DFT results

NdSiS3 (P21/c, No. 14) / HSE (remark: 4f levels left out) / calculated E_gap 3.04 eV
stibnite (antimony sulfide) / DD-RSH-CAM with spin-orbit coupling / calculated Eg^dir − Eg (DD-RSH-CAM) 0.09 eV